First-principles data

LAK on r2SCAN geometries gives an O atom (bonded to 2 In and 1 Zn; 3.14 Å from the defect) at an O vacancy holding one H (charge +1; as H on metal; the missing O was bonded to 3 Ga; nearest metals Ga at 1.6 Å, Ga at 2.1 Å, Ga at 2.7 Å, Ga at 2.8 Å and In at 3.3 Å) in amorphous InGaZnO$_{4}$ quenched at 3 K/ps (remark: such values missed their lab check; a learned potential made the glass; includes a lasting rearrangement of the glass) a C_Q (e²qQ/h) of ¹⁷O of 4.11 MHz.